hybrid DFT (HSE06) run on In2AlGaP3As [Amm2], neutral point defect v(P) (next to 1 Al, 1 Ga and 2 In), 32-atom cell finished: theoretical widest gap in the density of states around EF = 0.887 eV, theoretical ε(lowest unoccupied) − ε(highest occupied) = 0.000 eV